DFT results

[r²SCAN+U+rVV10 shifted to the HSE06 gap] CrVO2Br2 in Pmm2: refractive index at long wavelengths = 2.11, electronic permittivity = 4.45, refractive index at 589 nm = 2.20, birefringence at long wavelengths = 0.159, birefringence at 589 nm = 0.168, onset of direct absorption at 1 per μm = 2.93 eV
[r²SCAN+rVV10 shifted to the HSE06 gap] Tl6MgCl8 in Fm-3m: refractive index at long wavelengths = 1.95, electronic permittivity = 3.81, refractive index at 589 nm = 2.02, Abbe number = 18, onset of direct absorption at 1 per μm = 3.42 eV, calculated onset above band gap = 0.07 eV
[r²SCAN shifted to the HSE06 gap] CoCuFrS2 in I-4m2, no. 119: refractive index at long wavelengths = 2.39, electronic permittivity = 5.69, refractive index at 589 nm = 2.63, birefringence at long wavelengths = 0.332, birefringence at 589 nm = 0.539, onset of direct absorption at 1 per μm = 2.59 eV
[r²SCAN shifted to the HSE06 gap] NaZnSO4F in C2/c, no. 15: refractive index at long wavelengths = 1.59, electronic permittivity = 2.51, refractive index at 589 nm = 1.60, birefringence at long wavelengths = 0.013, birefringence at 589 nm = 0.014, Abbe number = 81